Simulation summary

Task: estimate the r2SCAN on an unrelaxed geometry taken from a crystal result for gaseous Cr(tBu-amd)2(C4H6N3) (C4H6N3 has SMILES Cc1n[n-]c(C)n1) (from the C2/c structure with 2 formula units per primitive unit cell).
Answer: E(S = 1/2) − E(S = 3/2) 103 kJ/mol and E(S = 5/2) − E(S = 3/2) 330 kJ/mol